Computed values

When Ta3Ga4 (No. 71) is calculated with BEEF-vdW, the DOS within ~0.2 eV of EF is 0.532 states/eV per atom.
We ran r²SCAN on K2MgGeS4 (No. 121) and found that its conduction-band effective mass is 0.74 m_e.